Simulation summary

DFT-HSE06 run on triclinic Hf3Nb4C2N5 (space group P1), phosphorus on the nitrogen site (site 3 of 5), 1 in every 10 substituted (remark: doubtful: the cells may differ in a second way, such as a distortion that only some of them made, so their differences needn't come from the stated change) finished: electronic DOS in a window of about ±0.4 eV centered on the Fermi energy = 0.202 states/eV per atom
optB86b-vdW run on PdNb2S4Se2 (space group C2/m), Au substituting for Pd, 1 in 5 finished: electronic DOS in a window of about ±0.4 eV centered on the Fermi energy = 0.197 states/eV per atom
WC run on hexagonal Ba5Al5Sn (space group P-6m2), cadmium on the tin site, 1 in every 4 substituted finished: electronic DOS in a window of about ±0.4 eV centered on the Fermi energy = 0.518 states/eV per atom
DFT-PBEsol run on tetragonal MnPd9Ag2 (space group P4/mmm), cobalt on the palladium site (site 1 of 4), 1 in every 18 substituted finished: electronic DOS in a window of about ±0.4 eV centered on the Fermi energy = 0.966 states/eV per atom, degree of spin polarisation around EF = -3.92 %, total spin magnetic moment of the cell = 11.98 Bohr magnetons, max. atomic spin moment ms = 3.776 Bohr magnetons
BLYP run on B20 NiSi (space group P213) finished: electronic DOS in a window of about ±0.4 eV centered on the Fermi energy = 0.422 states/eV per atom
DFT-HSE06 run on monoclinic Mn2Co8AlIn5 (space group P2/m) finished: electronic DOS in a window of about ±0.4 eV centered on the Fermi energy = 0.348 states/eV per atom, degree of spin polarisation around EF = -33.22 %, max. atomic spin moment ms = 4.000 Bohr magnetons
DFT-HSE06 run on tetragonal LaCu4P3 (space group P4/mmm) finished: electronic DOS in a window of about ±0.4 eV centered on the Fermi energy = 0.278 states/eV per atom
DFT-HSE06 run on cubic Ti6PdSb (space group Pm-3), magnesium on the titanium site, doped with 16.7% magnesium finished: electronic DOS in a window of about ±0.4 eV centered on the Fermi energy = 0.549 states/eV per atom
DFT-PBEsol run on cubic RhPtGe (space group F-43m), palladium on the rhodium site, 1 in every 8 substituted finished: electronic DOS in a window of about ±0.4 eV centered on the Fermi energy = 0.318 states/eV per atom
DFT-r2SCAN run on orthorhombic W2MoVTe8 (space group Pmm2), niobium on the tungsten site (site 1 of 2), 1 in every 4 substituted finished: electronic DOS in a window of about ±0.4 eV centered on the Fermi energy = 0.305 states/eV per atom, degree of spin polarisation around EF = -23.96 %, total spin magnetic moment of the cell = 2.949 Bohr magnetons, max. atomic spin moment ms = 1.422 Bohr magnetons
DFT (LDA) run on triclinic Hf8C3N3 (space group P-1), neutral hafnium monovacancy (site 2 of 5), 28-atom host supercell finished: electronic DOS in a window of about ±0.4 eV centered on the Fermi energy = 0.385 states/eV per atom
MS-B86bl run on rhombohedral Mg4PdZn2 (space group R-3m), lead on the magnesium site (7-fold site), 1 in every 16 substituted finished: electronic DOS in a window of about ±0.4 eV centered on the Fermi energy = 0.327 states/eV per atom